Simulation summary

hydroxylated m-ZrO2(-111) at a bridging OH coverage of 4.5 nm⁻², surface Zr atom (bonded to 7 O, and to F of the adsorbate; 0.9 Å below the adsorbate-free surface's top heavy atom) beside reacted XeF2 (split into Xe (with no bond to the surface) and 2 × F (on Zr)), surface concentration Γ = 0.75 nm⁻² by PBEsol ΔSCF on r2SCAN+rVV10 geometries (remark: its lab check passed, but had no case like this; its calibration, in a metal, may not carry over; other products may be lower; less sure for a transition metal in a compound) => E_B(Zr 3d5/2) (adsorbate-free surface E_vac = 0, calibrated to one experimental line) 186.08 eV